Computed values

Pb2ZrTiO6 (space group Pmm2) (-1.5% biaxial strain in the (001) plane) was studied in DFT-PBEsol (remark: doubtful), where its CBM effective mass equals 1.06 m₀. ScAl3N4 (space group R3m) was studied in DFT (LDA), where its CBM effective mass equals 1.15 m₀. Within rVV10, C12H12N2Te2 (space group No. 2) (at 4 GPa) is found to have a CBM effective mass of 0.62 m₀. Within HSE06+D3(BJ), C12H4Cl4S4 (space group P21/c) (at 4 GPa) is found to have a CBM effective mass of 5.44 m₀. Within r2SCAN+D3(BJ), BSe (space group No. 166) (at 3 GPa) is found to have a CBM effective mass of 0.32 m₀. Pb2SnI6 (space group No. 166) was studied in r2SCAN+rVV10, where its CBM effective mass equals 0.38 m₀. Within MVS, SrCaSnPbTe4 (space group No. 10) (+2% uniaxial strain along [010]) is found to have a CBM effective mass of 0.28 m₀. Cd3SbCl3 (space group No. 6) was studied in DFT-r2SCAN, where its CBM effective mass equals 0.23 m₀. wurtzite CdSe (space group P63mc) (-2.4% uniaxial strain along [1-100]) was studied in mBJ, where its CBM effective mass equals 0.17 m₀. Measurements on unstrained CdSe (P63mc) find an electron mass of 0.13 m_e (mean value). LiNbO3-type ZnSnO3 (space group No. 161) was studied in GLLB-SC, where its CBM effective mass equals 0.24 m₀. Within MS1, SnBr2 (space group Pnma) (+3% uniaxial strain along [001]) is found to have a CBM effective mass of 0.86 m₀. ScBiS3 (space group R3c) (-2% biaxial strain in the (0001) plane) was studied in DFT-r2SCAN, where its CBM effective mass equals 0.67 m₀. chalcopyrite AgAlSe2 (space group No. 122) was studied in DFT-PBEsol, where its CBM effective mass equals 0.12 m₀. Within DFT-HSE06, TlGaF6 (space group No. 148) is found to have a CBM effective mass of 0.54 m₀. C5N4 (space group No. 161) (+1% biaxial strain in the (11-20) plane) was studied in rev-vdW-DF2 (remark: doubtful), where its CBM effective mass equals 2.34 m₀. Within DFT-PBEsol, CdIn2SiO6 (space group No. 146) (R3 order with 62% unlike pairs) is found to have a CBM effective mass of 0.20 m₀.